non-centrosymmetric orthorhombic Pca21 Hf0.5Zr0.5O2 with Se on 1.56% of the anion positions (stress-free, one quasi-random Hf16Zr16O63Se cell, lowest unconstrained path found for polarization reversal in 32 formula units) was studied in r2SCAN meta-GGA (remark: not checked against measurements), where its ΔEsw (switching barrier) equals 47.0 meV per formula unit. polar o-phase (Pca21) ZrO2 containing uncompensated O vacancies at a site concentration of 3.12% ((111) film at +2% biaxial strain, Zr32O62 cell, uniform polarization reversal with the polar and spacer layers swapping roles) was studied in r2SCAN meta-GGA (remark: not checked against measurements), where its ΔEsw (switching barrier) equals 29.3 meV per formula unit, its E_reversed − E_initial (dopants fixed in place) equals 14.4 meV per formula unit and its half of the polarisation reversal 2P_s along the c-axis equals 46.0 μC/cm2. Within DFT (PBEsol), wurtzite GaN co-doped with Li (8.33% of cation sites) and Ta (8.33% of cation sites) (stress-free, one quasi-random Ga40Li4Ta4N48 cell, uniform polarization reversal through the layered hexagonal structure) (remark: not checked against measurements) is found to have a ΔEsw (switching barrier) of 254.3 meV per formula unit, an E_reversed − E_initial (dopants fixed in place) of -5.4 meV per formula unit and a half of the polarisation reversal 2P_s along the c-axis of 122.2 μC/cm2. Hf0.5Zr0.5O2:Zn (Pca2₁, 3.12% cation-site substitution, 1.56% of O sites vacant for charge balance) ((111) film at +2% biaxial strain, one quasi-random Zr16Hf15ZnO63 cell, uniform polarization reversal with oxygen crossing the cation planes, through Pbcm) was studied in r2SCAN meta-GGA (remark: not checked against measurements), where its ΔEsw (switching barrier) equals 164.7 meV per formula unit, its E_reversed − E_initial (dopants fixed in place) equals -2.4 meV per formula unit and its half of the polarisation reversal 2P_s along the c-axis equals 72.0 μC/cm2. Within DFT (PBEsol), wurtzite GaN doped with 8.33% In on the cation sites ((0001) film at 0% biaxial strain, one quasi-random Ga44In4N48 cell, lowest unconstrained path found for polarization reversal in 48 formula units) (remark: not checked against measurements) is found to have a ΔEsw (switching barrier) of 112.1 meV per formula unit. Within r²SCAN+rVV10, wurtzite AlN co-doped with Be (4.17% of cation sites) and Si (4.17% of cation sites) (stress-free, one quasi-random Al44Be2Si2N48 cell, uniform polarization reversal through the layered hexagonal structure) (remark: not checked against measurements) is found to have a ΔEsw (switching barrier) of 241.1 meV per formula unit, an E_reversed − E_initial (dopants fixed in place) of -0.6 meV per formula unit and a half of the polarisation reversal 2P_s along the c-axis of 136.6 μC/cm2. Within HSE06 on r²SCAN+rVV10 geometries, Hf0.5Zr0.5O2:Sc (Pca2₁, 12.5% cation-site substitution, 3.12% of O sites vacant for charge balance) ((111) film at 0% biaxial strain, one quasi-random Hf14Zr14Sc4O62 cell, lowest unconstrained path found for polarization reversal in 32 formula units) (remark: not checked against measurements) is found to have a ΔEsw (switching barrier) of 21.8 meV per formula unit. Hf0.5Zr0.5O2:Mg (Pca2₁, 6.25% cation-site substitution, 3.12% of O sites vacant for charge balance) ((111) film at 0% biaxial strain, one quasi-random Hf15Zr15Mg2O62 cell, uniform polarization reversal with the polar and spacer layers swapping roles) was studied in r2SCAN meta-GGA (remark: not checked against measurements), where its ΔEsw (switching barrier) equals 52.2 meV per formula unit, its E_reversed − E_initial (dopants fixed in place) equals 38.2 meV per formula unit and its half of the polarisation reversal 2P_s along the c-axis equals 43.4 μC/cm2. Within r2SCAN meta-GGA, wurtzite AlN co-doped with B (8.33% of cation sites) and Gd (8.33% of cation sites) (stress-free, one quasi-random Al40B4Gd4N48 cell, lowest unconstrained path found for polarization reversal in 48 formula units) (remark: not checked against measurements) is found to have a ΔEsw (switching barrier) of 73.2 meV per formula unit. Pca2_1 HfO2:(La,Y) with 3.12% La and 3.12% Y on the cation sublattice and 1.56% charge-compensating V_O on the O sublattice (stress-free, one quasi-random Hf30LaYO63 cell, lowest unconstrained path found for polarization reversal in 32 formula units) was studied in DFT-LDA (remark: not checked against measurements), where its ΔEsw (switching barrier) equals 47.0 meV per formula unit. Within DFT (PBEsol), HfO2:Gd (Pca2₁, 6.25% cation-site substitution, 1.56% of O sites vacant for charge balance) ((001) film at -2% biaxial strain, one quasi-random Hf30Gd2O63 cell, lowest unconstrained path found for polarization reversal in 32 formula units) (remark: not checked against measurements; the path passes a structure below both polar states) is found to have a ΔEsw (switching barrier) of 27.9 meV per formula unit. wurtzite AlN with Zn on 8.33% of the cation sites and Ti on 8.33% of the cation sites ((0001) film at -2% biaxial strain, one quasi-random Al40Zn4Ti4N48 cell, lowest unconstrained path found for polarization reversal in 48 formula units) was studied in DFT (PBEsol) (remark: not checked against measurements), where its ΔEsw (switching barrier) equals 88.5 meV per formula unit.